Calculations on a Zn atom (bonded to 4 O; to 5 O without the defect; 2.44 Å from the defect) at an O vacancy holding two H (charge +2; as one H on metal and a hydroxyl; the missing O was bonded to 2 In and 2 Zn; nearest metals In at 2.1 Å, Zn at 2.1 Å, Zn at 2.4 Å, In at 2.8 Å and Zn at 3.0 Å) in amorphous oxide of In and Zn in the atomic ratio 1:2 with LAK on r2SCAN geometries (remark: such values missed their lab check; a learned potential made the glass) yield a quadrupole coupling C_Q of ⁶⁷Zn of 32.8 MHz.

Calculations on V_Ga-Sn_Ga in monoclinic Ga2O3 (charge -1, spin 1/2, on the Ga site with 4 O at a mean 1.84 Å and the Ga site with 4 O at a mean 1.84 Å, about Cs symmetry, nucleus: Ga with 6 O at 1.93 to 2.11 Å, 1.99 Å from the atom with the most spin, mean of 2 alike) with DD-PBE0 on HSE06 geometries (remark: this charge is never the stable one; the isotropic part lacks core polarization) yield an isotropic ⁶⁹Ga hyperfine coupling a of -83.1 MHz and an axial ⁶⁹Ga hyperfine coupling b (A∥ = a + 2b) of -0.77 MHz.

Calculations on interstitial H near the β-Ga2O3(-201)/a-Al2O3 interface (host a-Al2O3, depth from interface 1: 4.7 Å, bonded neighbors: 1 O at q = +1, 2 Al at q = -1) with HSE06 (remark: one site in one model; its depth differs with its charge; this method missed its lab check) yield an effective correlation energy U (charge 0) of -3.38 eV.

Calculations on the Mn_2 cluster on a 1T-SnS2 monolayer (most stable structure found, including reactions with the surface) with PBEsol (remark: the same calculation in r2SCAN+rVV10 missed its lab check; an atom lies within the surface; it reacts with the surface, and a lower structure may well be missing) yield a binding energy per atom against isolated adatoms (positive if bound) of 0.29 eV and a binding energy per atom against free atoms (positive if bound) of 4.21 eV.

Calculations on Au dissolved in cubic NiSi2 (space group No. 225) (rich limits from the elemental reference phases or the onset of spontaneous vacancy formation, neglecting secondary compound phases) with PBEsol on r2SCAN geometries (remark: not checked against measurements) yield an equilibrium activation energy of diffusion as an interstitial, from its most stable site (Ni-rich) of 5.55 eV and an equilibrium activation energy of diffusion as an interstitial, from its most stable site (Si-rich) of 4.87 eV.

With a mean-field microkinetic model on optB88-vdW//rev-vdW-DF2 (worse than guessing on published processes), we obtain for thermal ALD of MoSi2 on Si-terminated hexagonal MoSi2(10-11) from Mo((CH3)3CN)2(N(CH3)2)2, then SiH4, then H2 (doses: 10 Pa for 2 s then 100 Pa for 10 s then 100 Pa for 10 s, with 5 s purges) (remark: this model missed its lab check; growth from the precursor alone may be false; the model has no sink for the precursor's carbon, so any that stays limits growth; saturation is unsure, as dense layers rebuild the surface; no growth of MoSi2, with solid Si3N4 favoured; that may be false, as this functional puts deposition too far uphill; a gap in growth may be false, as a full layer can jam in the model) a net Mo growth per cycle (200 °C) of 0.0063 atoms/nm², a net Si growth per cycle (200 °C) of 0.013 atoms/nm², a net Mo growth per cycle (400 °C) of 0.00 atoms/nm² and a net Si growth per cycle (400 °C) of 0.00 atoms/nm².

With ωB97M-V/SMD//B3LYP-D4, we obtain for the aqueous oxidation of the Si-P bond of SiH2(OH)-PH2 (a cluster model of phosphorus-doped silicon) by H2O2 with F⁻ (stepwise oxidation by 1 molar preassociated etchant with 3 added explicit waters) (remark: this method missed its lab check) a Gibbs energy barrier at 25 °C (largest rise from the reactants or any minimum reached first) of 81.3 kJ/mol and a log10 of the Eyring rate per bond in s⁻¹ (25 °C, 1 mol/L of preassociated etchant) of -1.5.

With HSE06 + transition-state theory with a kT/h prefactor, we obtain for an O vacancy near the interface of SiO2 on the polar faces of 4H-SiC (3.5 Å into the amorphous SiO2 from interface 1, the Si face, (0001), of 4H-SiC against SiO2, total charge +1, reaction: Si-H-Si → Si-Si + H on a nearby anion) (remark: one path at one site in one model; the products have a lower arrangement; not checked against measurements) a log10 of the zero-point-corrected reverse rate per second (at 125 °C) of -5.7 and a log10 of the zero-point-corrected reverse rate per second (at 400 °C) of 2.1.

Calculations on a random distribution of Nb on the Al sublattice of cubic RuAl (space group No. 221) (6.1 defects per 100 lattice sites, i.e. 12% of the Al sublattice, static lattice, directionally averaged) with PBEsol + Kubo-Greenwood yield a residual resistivity of 28.0 μΩ cm and a residual resistivity per defect concentration of 4.6 μΩ cm per % of sites.

With r2SCAN+rVV10 with HSE06 band edges, we obtain for the point defect Ca_Sb in monoclinic BiSbTe3 (space group No. 10) (atomically ordered alloy, each species in equilibrium with its pure elemental phase) (remark: an unsure finite-size correction; not checked against measurements) a formation energy with Fermi level in mid gap of -3.26 eV and a most stable charge with Fermi level in mid gap of -1 e.

Calculations on the scission by HF(aq) with H3PO4(aq) of the Si–N bond in the Si(NH2)(OH)2-NH2 cluster model of SiN_x (3 more waters included explicitly, 1 mol dm⁻³ etchant with its components already associated, proceeds associatively) with ωB97M-V/SMD//B3LYP-D4 (remark: this method missed its lab check; ωB97M-V's Si-N barriers are far below those from measured etch rates) yield a gas-phase electronic part of the Gibbs energy barrier at 25 °C of 114.3 kJ/mol, a continuum solvation part of the Gibbs energy barrier at 25 °C of -33.1 kJ/mol, a zero-point part of the Gibbs energy barrier at 25 °C of -12.9 kJ/mol, a thermal enthalpy part of the Gibbs energy barrier at 25 °C of 3.0 kJ/mol and an entropic (-TΔS) part of the Gibbs energy barrier at 25 °C of -8.5 kJ/mol.

With r2SCAN with HSE06 band edges, we obtain for the point defect Fe_i in ferroelectric orthorhombic ZrO2 (remark: a lower state may be missing) a zero phonon line (electron capture at charge +3) of 3.36 eV, a relaxation energy (electron capture at charge +3) of 0.84 eV, a mean phonon energy (electron capture at charge +3) of 70 meV, a lower bound on the Huang Rhys factor (electron capture at charge +3) of 11.9, a classical barrier to nonradiative capture (electron capture at charge +3) of 1.90 eV and an emission width at 300 K (electron capture at charge +3) of 0.61 eV.

With HSE06 ΔSCF on r2SCAN+rVV10 geometries, we obtain for a C atom (in C12H31GaN3; bonded to 3 H and C; C-C 1.53 Å; one of 5 alike) of reacted Ga(NEt2)3 (turned into C12H31GaN3 (with H from the slab, on O)) on silanol-terminated SiO2 (α-cristobalite, (101) face) with 4.9 single ≡Si–OH sites per nm² (surface coverage 0.61 nm⁻²) (remark: its lab check passed, but had no case like this; other products may be lower) a core-level C 1s binding energy (from the vacuum level of the adsorbate-free surface, calibrated to one measured line) of 290.38 eV.

Calculations on the third intermediate in the aqueous cleavage of the Ta-O bond of TaO(OH)2-OTaO(OH)2 (a cluster model of Ta2O5) by acetic acid (3 further explicit waters, etchant at 1 mol/L, a path on which the metal first binds the new group; at this point: with the bond whole and a new group other than water on the metal) with B3LYP-D4/C-PCM yield a Ta-O distance (bond to the leaving group) of 2.588 Å.

Calculations on a near-interface V_Si decorated with H at the Si3N4–Si(001) interface (distance from interface 1 into the Si: 3.8 Å) with HISS (remark: one site in one model; one charge is only metastable; the passivant doesn't stay bonded at the defect; includes a wider rearrangement of the stack; its rebonding leaves an atom further out short of a bond; the same calculation in HSE06 missed its lab check) yield a transition level above valence band of Si (+3/+2) of -0.21 eV.

With RPBE, we obtain for one adsorbed gold atom at a step with a triangular microfacet (B type) on the (0001) surface of hafnium (remark: the same calculation in r2SCAN+rVV10 missed its lab check on barriers) a hopping barrier on the upper terrace of 0.185 eV, a hopping barrier along the step's foot of 0.319 eV, a barrier for descending the step by exchange, from its upper edge of 0.779 eV and a Ehrlich-Schwoebel barrier by exchange (descent saddle less terrace saddle) of 0.648 eV.

With ωB97M-V/SMD//B3LYP-D4 with no outer waters, we obtain for [Bi(C3H4N2)(H2O)7]^3+ + C3H4N2 <=> [Bi(C3H4N2)2(H2O)6]^3+ + H2O (aqueous) (ligand, in any protonation state: imidazole) (remark: this method missed its lab check; the method's mean absolute error on like measurements is 9.3 log units) a log10 of the binding constant at 25 °C of 2.4 and a standard Gibbs energy of reaction at 25 °C of -13.6 kJ/mol.

Calculations on a Ga atom (neighbours O at 1.85, 1.89, 1.92, 2.03 and 2.30 Å; nearest metal Ga at 2.92 Å) in amorphous In-Ga-Zn oxide (In:Ga:Zn = 1:2:1) (defect-free, quenched sample 8) with HSE06 ΔSCF on r2SCAN geometries (remark: not checked against measurements; a learned potential made the glass) yield a core-level Ga 2p binding-energy shift (relative to its element's mean in the defect-free film) of 0.28 eV.

Calculations on a single adatom of Hf on a one-layer-thick WS2 sheet with transition-state theory on HSE06//r2SCAN+rVV10 with r2SCAN+rVV10's prefactor (remark: the same calculation in r2SCAN+rVV10 missed its lab check on barriers; the adatom is metastable, as it's lower once it enters or rearranges the surface; functionals disagree on its spin) yield a rate per path of hopping in the easiest direction (25 °C) of 0.31 s⁻¹, a rate per path of hopping in the easiest direction (100 °C) of 120 s⁻¹, a rate per path of hopping in the easiest direction (250 °C) of 110000 s⁻¹ and a rate per path of hopping in the easiest direction (400 °C) of 4.9e+06 s⁻¹.

Calculations on a V_Si-3H complex near the Si4O5N2/Si(001) interface (distance from interface 1 into the Si: 1.0 Å) with HISS (remark: one site in one model; not checked against measurements) yield a passivation reaction energy (negative if exothermic) exchanging atoms with H2 molecules (Fermi level at mid-gap of Si) of -2.27 eV.

Calculations on CH on Rh(100) (simulation cell of 1.16 nm² in the surface plane) with optB88-vdW//rev-vdW-DF2 yield a mean formation energy per adsorbate (0.9 per nm², against CH4(g) and H2(g)) of 0.41 eV, a mean formation energy per adsorbate (3.4 per nm², against CH4(g) and H2(g)) of 0.39 eV, a mean formation energy per adsorbate (5.2 per nm², against CH4(g) and H2(g)) of 0.43 eV, a mean formation energy per adsorbate (6.9 per nm², against CH4(g) and H2(g)) of 0.45 eV, a mean formation energy per adsorbate (7.7 per nm², against CH4(g) and H2(g)) of 0.56 eV and a mean formation energy per adsorbate (8.6 per nm², against CH4(g) and H2(g)) of 0.65 eV.

With ωB97M-V//ωB97X-D3(BJ), we obtain for the gas-phase ion-pair formation e⁻ + Mo(NMe2)3 → Mo(NMe2)2⁻ + NMe2⁺ (rearranged) + e⁻ (remark: not checked against measurements) a thermochemical threshold energy at 0 K of 8.30 eV.

With HSE06, we obtain for Ta_Hf-Sr_Hf in monoclinic HfO2 (charge 0, spin 1/2, about C1 symmetry, nucleus: Ta with 7 O at 1.86 to 2.23 Å, part of the defect, 3.87 Å from the atom with the most spin) (remark: transition-metal guests' couplings missed their lab check; the isotropic part lacks core polarization; in a test radical the isotropic part was over 25% off the all-electron value) an axial ¹⁸¹Ta hyperfine coupling b (A∥ = a + 2b) of 0.11 MHz.

With B3LYP-D4/C-PCM, we obtain for the second transition state in the aqueous cleavage of the Si-O bond of Si(CH2Cl)(CH3)2-OSiH3 (a cluster model of a silylated oxide or low-k film) by HF2⁻ (3 further explicit waters, etchant at 1 mol/L, associative path; at this point: Si-O breaks and H transfer) a Si-O distance (bond to the leaving group) of 1.968 Å and a magnitude of the imaginary frequency of 69 cm-1.

With r2SCAN+rVV10, we obtain for a polar Pca2_1 Hf0.5Zr0.5O2(001) slab between the (110) faces of two tungsten electrodes shorted together (8 cation planes thick, ordered alloy, bcc W strained to fit the film, abrupt single-domain model, polarization counted from cubic fluorite, with Zr in place of all the outermost cations at its top interface, polarized away from the top interface, at the interface that the polarization points toward) (remark: not checked against measurements) an areal density of contacts from the film's O to the electrode's W of 8.8 per nm², a shortest length of contacts from the film's O to the electrode's W of 2.02 Å, a mean length of contacts from the film's O to the electrode's W of 2.09 Å, an areal density of contacts from the film's Zr to the electrode's W of 15.1 per nm², a shortest length of contacts from the film's Zr to the electrode's W of 2.82 Å and a mean length of contacts from the film's Zr to the electrode's W of 3.26 Å.

With rev-vdW-DF2, we obtain for the band of the bend of NH bonded to Mo and Si (mixed with the Mo-N stretch of N bonded to C and Mo; one mode per cell) at the reacting site after the step N-H* + Mo(NtBu)2(NMe2)2 → N-Mo(NtBu)2(NMe2)* + HNMe2 on β-Si3N4(0001) with NH2 and NH coverages of 6.0 and 6.0 nm⁻² (lateral cell size 1.5 nm²) (remark: not checked against measurements; the product may have lower forms) an infrared intensity (per cell, field normal to the surface) of 50 km/mol.

Calculations on O_i-C_i in 4H-SiC (4H polytype, charge -1, Cs symmetry, local vibrational mode: the 3rd highest of 5 found about its light atoms, shared by the defect's C and O) with r²SCAN (remark: may lie within the host's longitudinal optical band) yield a share of the mode's kinetic energy (on the defect's C) of 0.37, a share of the mode's kinetic energy (on the defect's O) of 0.37, a share of the mode's kinetic energy (on a nearby C, the highest in share of 3 such) of 0.07, a share of the mode's kinetic energy (on a nearby C, the 2nd highest in share of 3 such) of 0.05, a share of the mode's kinetic energy (on a nearby C, the 3rd highest in share of 3 such) of 0.05 and an angle of the motion from the c axis (for the defect's C) of 28 degrees.

Calculations on a single Pt adatom on Al(100) with r2SCAN+rVV10 (remark: this method missed its lab check on metal adatoms; the adatom is partly embedded, or the surface buckles under it) yield an adsorption energy from the free atom (negative if bound) of -7.855 eV.

Calculations on interstitial Cu in GeSi3 (space group P-4m2) (an ordered alloy) with DD-RSH-CAM (remark: a lower state may be missing; a less sure level; may be too deep; less sure for a partly filled d or f shell; this method missed its lab check) yield a transition level below conduction band (+1/0) of 0.09 eV.

With RPBE//r2SCAN+rVV10, we obtain for the reaction HfI2* + F* + SiI4(g) → HfI3* + SiFI3(g) at a top Hf atom (originally bonded to 6 F) on non-crystalline HfOF2 (lateral cell area of 1.39 nm²) (remark: not checked against measurements; a state may be metastable; one site of one small amorphous model) a reaction energy of the ligand's uptake of -0.16 eV.

With r2SCAN-D4//ωB97X-D3(BJ), we obtain for the gas-phase conversion of SiH2ClNH2 to SiH2(NH2)2 via protonolysis by NH3 with release of HCl a reaction enthalpy at 298 K of 45.9 kJ/mol.

With r²SCAN, we obtain for cubic HfN (space group No. 225) (under (111)[11-2] shear, all other stress components relaxed) (remark: past the first instability in r2SCAN) a lowest phonon frequency (over a small supercell's wavevectors without the translations, negative if imaginary, at 28% shear strain) of -1.80 THz, a lowest phonon frequency (over a small supercell's wavevectors without the translations, negative if imaginary, at 31.5% shear strain) of -4.01 THz and a lowest phonon frequency (over a small supercell's wavevectors without the translations, negative if imaginary, at 35% shear strain) of -6.94 THz.